Task: estimate the ωB97M-V//ωB97X-D3(BJ) result for the dissociation of gaseous COCl2⁺ into CCl2 and O⁺ (remark: not checked against measurements; unsure, as CCSD(T) disagrees).
Answer: energy change on dissociation at 0 K 9.57 eV

Q: What does optB88-vdW//rev-vdW-DF2 give for the reaction CH2C* → CHC* + H* on Ni(111) (remark: not checked against measurements)?
A: The reaction energy with each species adsorbed separately is 0.08 eV.

Q: What does transition-state theory on HSE06-D3(BJ)//r2SCAN+rVV10 give for the reaction C2H2(g) → C2H2* (addition to dangling bonds; one C atom bonds to each site) at an atom of a step's edge and a top atom bonded to it (bare C and bare Si) on 4H-SiC(0001) with bilayer-height steps and H termination away from the reaction site (2.62 nm² supercell) (remark: r2SCAN+rVV10 missed its lab check on barriers)?
A: The decadic logarithm of the rate per available site in 1/s, from the gas phase over the barrier, at 1 Torr and 1100 °C is 4.7, the decadic logarithm of the rate per available site in 1/s, from the gas phase over the barrier, at 1 Torr and 1350 °C is 4.5, the decadic logarithm of the rate per available site in 1/s, from the gas phase over the barrier, at 1 Torr and 1600 °C is 4.3, the log10(k/s⁻¹) from the adsorbed state at 1100 °C is 11.9, the log10(k/s⁻¹) from the adsorbed state at 1350 °C is 12.0 and the log10(k/s⁻¹) from the adsorbed state at 1600 °C is 12.0.

Q: What does optB88-vdW//rev-vdW-DF2 give for the surface reaction NH3_ads → NH2_ads + H_ads on Rh(111) with 7.9 × 10¹⁴ cm⁻² of preadsorbed NH (supercell area of 1.01 nm²) (remark: not checked against measurements; the layer rearranges into a higher form than its reference, and a lower one may exist)?
A: The reaction energy with each species adsorbed separately is 0.93 eV.

Task: estimate the scalar-relativistic Hartree-Fock result for a free pair of neutral scandium and osmium atoms (state: lowest found, energy reference: free atoms) (remark: not checked against measurements).
Answer: pair interaction energy at an interatomic distance of 0.3 Å 9014.4 eV, pair interaction energy at an interatomic distance of 0.35 Å 6033.4 eV, pair interaction energy at an interatomic distance of 0.4 Å 4138.1 eV, pair interaction energy at an interatomic distance of 0.45 Å 2901.8 eV, pair interaction energy at an interatomic distance of 0.5 Å 2086.6 eV and pair interaction energy at an interatomic distance of 0.6 Å 1151.8 eV

Task: estimate the harmonic transition-state theory on r2SCAN+rVV10//rev-vdW-DF2 result for the loss of one Br atom from adsorbed BHBr to the Mo(321) surface, leaving BH* and Br* (remark: the same calculation in rev-vdW-DF2 missed its lab check on barriers).
Answer: 200 °C forward rate constant, log10(k/s⁻¹) 12.2, 300 °C forward rate constant, log10(k/s⁻¹) 12.3, 400 °C forward rate constant, log10(k/s⁻¹) 12.3 and log₁₀(k_−1/s⁻¹), reverse step, per site with θ = 1 for each reacting adsorbate, T = 300 °C -4.0

Q: What does r2SCAN+rVV10 give for the etch step (*Ge)(*GeH)(*Si)SiH + HF(g) → (*GeH)(*Si)SiHF + *GeH (HF breaking the Si-Ge back bond) on dimerized Si0.5Ge0.5(100)-(2×1) with all dimer atoms singly capped by hydrogen (Si site with initial bond lengths Si–H 1.49 Å, Si–Si 2.36 Å, Si–Ge 2.40 and 2.45 Å, cleavage of the 2.40 Å bond, 1.22 nm² surface cell) (remark: its k-points omit Γ, so the gap may be too wide; one random arrangement of the alloy)?
A: The vacuum-aligned HOMO level of the starting slab is -5.06 eV and the vacuum-referenced lowest unoccupied eigenvalue of the slab prior to the step is -3.38 eV.

Task: estimate the r2SCAN+rVV10 result for an isolated W adatom on Ru(0001) with 25% Ta in the top layer (remark: the added element's arrangement is assumed).
Answer: nearest Ru neighbor distance in the transition-state geometry of the most favorable hop 2.21 angstrom, perpendicular height at the transition state for the most favourable hop, referenced to the clean surface's highest atom 1.73 angstrom, Bader charge at the transition state of the lowest-barrier hop 0.17 e and absolute Hirshfeld spin moment of the adatom at the saddle point of the easiest hop 0.00 Bohr magnetons

Q: What does HSE06 + transition-state theory with a kT/h prefactor give for a Si dangling bond (backed by two Si and one Ge, a model of the Pb1 centre) near the interface of SiO2 on strained Si0.75Ge0.25(001), lattice-matched in-plane to Si (1.0 Å into the Si0.75Ge0.25 from interface 1, total charge 0, reaction: Si• + HF → Si-F + H) (remark: one path at one site in one model; a route with other bond changes is lower; an end point may not be fully relaxed; more than one step, with one saddle converged; the path dips below its start; not checked against measurements)?
A: The order of magnitude, log10(k/s⁻¹), of the forward rate with zero-point vibrational energy correction at 125 °C is -8.3 and the order of magnitude, log10(k/s⁻¹), of the forward rate with zero-point vibrational energy correction at 400 °C is 0.6.

Task: estimate the DFT (r2SCAN) result for a Ga atom (with a share of the trapped electrons; neighbours O at 1.92, 1.93 and 2.01 Å; nearest metal Zn at 2.44 Å; 1.61 Å from the defect) at an O vacancy (charge 0; the missing O was bonded to 1 Ga and 3 Zn; nearest metals Zn at 1.4 Å, Ga at 1.6 Å, Zn at 2.0 Å, Zn at 2.0 Å and Ga at 3.1 Å) in a-In–Ga–Zn–O with cation ratio In:Ga:Zn = 1:3:2 (remark: a learned potential made the glass).
Answer: change in atomic-sphere s occupancy Δn_s (same atom, with the defect minus without) 0.12

Q: What does r2SCAN on HSE06 geometries give for Sb on the Si site in α-quartz silica (P3221, no. 154) (charge 0, spin 1/2, about C1 symmetry, nucleus: Si with 4 O at 1.60 to 1.63 Å, 3.08 Å from the atom with the most spin) (remark: the isotropic part lacks core polarization)?
A: The ²⁹Si isotropic hyperfine coupling constant is 10.1 MHz and the A_dip(²⁹Si) (A∥ = A_iso + 2A_dip) is -0.59 MHz.

Q: What does HSE06 on r2SCAN geometries give for an In atom (neighbours O at 2.06, 2.09, 2.13, 2.16 and 2.35 Å; nearest metal In at 3.24 Å; 2.16 Å from the defect) at an O vacancy (charge +1; the missing O was bonded to 3 In; nearest metals In at 1.8 Å, In at 2.0 Å, In at 2.2 Å, In at 3.6 Å and In at 3.6 Å) in a-In-Zn-O (cation ratio In:Zn = 5:1) (remark: a learned potential made the glass; this form is never the stable one in HSE06)?
A: The site-projected s spin magnetisation (PAW sphere) is 0.000 electrons, the p component of the local spin magnetization in the PAW sphere is 0.008 electrons and the d component of the site-projected spin magnetisation (PAW sphere) is 0.009 electrons.